First-principles data

With HSE06 hybrid DFT, we obtain for the magnesium–chlorine complex (Mg<sub>Si</sub>–Cl<sub>C</sub>) in 4H-SiC (4H polytype, charge 0, spin 1/2, on the hexagonal site of C and the quasi-cubic site of Si, about C1 symmetry, nucleus: Mg with 3 C at 2.02 to 2.03 Å and 1 Cl at 2.32 Å, part of the defect, 3.87 Å from the atom with the most spin) (remark: the isotropic part lacks core polarization) an isotropic ²⁵Mg hyperfine coupling a of 0.05 MHz and an axial ²⁵Mg hyperfine coupling b (A∥ = a + 2b) of -0.06 MHz.
With PBEsol on HSE06 geometries, we obtain for Li on Mg's site next to Li on Mg's site in MgO (Fm-3m) (charge -1, spin 1/2, about C2v symmetry, nucleus: Mg with 6 O at 2.06 to 2.14 Å, 4.78 Å from the atom with the most spin, mean of 2 alike) (remark: HSE06, which gave the structure, may spread the hole too far; the isotropic part lacks core polarization) an isotropic ²⁵Mg hyperfine coupling a of 0.49 MHz and an axial ²⁵Mg hyperfine coupling b (A∥ = a + 2b) of -0.13 MHz.